We ran r2SCAN on Sc<sub>4</sub>NbGa<sub>3</sub> (space group #140) and found that its mean Bader effective charge Q<sub>B</sub> of Sc is 1.41 e, its mean Bader effective charge Q<sub>B</sub> of Nb is 0.03 e and its mean Bader effective charge Q<sub>B</sub> of Ga is -1.89 e.
When Sc3Pt (space group Pnma) is calculated with r2SCAN, the mean Bader effective charge Q<sub>B</sub> of Pt is -3.30 e.
When Hf6MnTe2 (space group P-62m) is calculated with r2SCAN, the mean Bader effective charge Q<sub>B</sub> of Hf is 0.86 e, the mean Bader effective charge Q<sub>B</sub> of Mn is -1.77 e and the mean Bader effective charge Q<sub>B</sub> of Te is -1.70 e.
When Ac<sub>2</sub>(CN<sub>2</sub>)S<sub>2</sub> (space group #12) is calculated with r2SCAN, the mean Bader effective charge Q<sub>B</sub> of Ac is 2.18 e, the mean Bader effective charge Q<sub>B</sub> of C is 1.73 e, the mean Bader effective charge Q<sub>B</sub> of N is -1.66 e and the mean Bader effective charge Q<sub>B</sub> of S is -1.38 e.
When Bi<sub>2</sub>Pd(SeO<sub>3</sub>)<sub>4</sub> (space group #14) is calculated with r2SCAN, the mean Bader effective charge Q<sub>B</sub> of Bi is 2.12 e, the mean Bader effective charge Q<sub>B</sub> of Pd is 0.95 e, the mean Bader effective charge Q<sub>B</sub> of Se is 2.07 e and the mean Bader effective charge Q<sub>B</sub> of O is -1.12 e.
When Mg<sub>5</sub>HfAu<sub>6</sub> (space group #71) is calculated with r2SCAN, the mean Bader effective charge Q<sub>B</sub> of Mg is 1.62 e, the mean Bader effective charge Q<sub>B</sub> of Hf is 1.82 e and the mean Bader effective charge Q<sub>B</sub> of Au is -1.65 e.
When TiRhIrCu (space group #47) is calculated with r2SCAN, the mean Bader effective charge Q<sub>B</sub> of Ti is 1.57 e, the mean Bader effective charge Q<sub>B</sub> of Rh is -0.61 e, the mean Bader effective charge Q<sub>B</sub> of Ir is -0.99 e and the mean Bader effective charge Q<sub>B</sub> of Cu is 0.03 e.
When TiV(PO<sub>4</sub>)<sub>3</sub> (space group #161) is calculated with r2SCAN, the mean Bader effective charge Q<sub>B</sub> of Ti is 2.50 e, the mean Bader effective charge Q<sub>B</sub> of V is 2.49 e, the mean Bader effective charge Q<sub>B</sub> of P is 3.92 e and the mean Bader effective charge Q<sub>B</sub> of O is -1.39 e.
We ran r2SCAN on MgIrAsO<sub>6</sub> (space group #163) and found that its mean Bader effective charge Q<sub>B</sub> of Mg is 1.79 e, its mean Bader effective charge Q<sub>B</sub> of Ir is 2.04 e, its mean Bader effective charge Q<sub>B</sub> of As is 2.82 e and its mean Bader effective charge Q<sub>B</sub> of O is -1.11 e.
When CaMnO<sub>2</sub> (space group #123) is calculated with r2SCAN+U, the mean Bader effective charge Q<sub>B</sub> of Ca is 1.52 e, the mean Bader effective charge Q<sub>B</sub> of Mn is 1.45 e and the mean Bader effective charge Q<sub>B</sub> of O is -1.48 e.
We ran r2SCAN on MgZr(SO<sub>4</sub>)<sub>3</sub> (space group #161) and found that its mean Bader effective charge Q<sub>B</sub> of Mg is 1.81 e, its mean Bader effective charge Q<sub>B</sub> of Zr is 2.82 e, its mean Bader effective charge Q<sub>B</sub> of S is 4.16 e and its mean Bader effective charge Q<sub>B</sub> of O is -1.43 e.
When Sr<sub>3</sub>CaSb<sub>2</sub> (space group #71) is calculated with r2SCAN+rVV10, the mean Bader effective charge Q<sub>B</sub> of Sr is 1.28 e, the mean Bader effective charge Q<sub>B</sub> of Ca is 1.16 e and the mean Bader effective charge Q<sub>B</sub> of Sb is -2.13 e.